Computed values

Compound, Space group, Case, Method, Remark, Result
isolated neutral Se–Kr atom pair, -, "lowest-lying state found, rV(r)/(Z_1Z_2) in atomic units", scalar-relativistic r²SCAN, not checked against measurements, φ(r = 3.5 Å) -9.43e-07
bixbyite diindium trioxide, Ia3̄, "complex of titanium replacing indium and an oxygen self-interstitial, charge-state-specific ground-state geometry", DFT-r2SCAN, not checked against measurements, "relaxation volume for q = +2, E_F at the VBM 3.0 Å3; Ω_rel for q = +2 with E_F at the conduction-band minimum 13.8 Å3"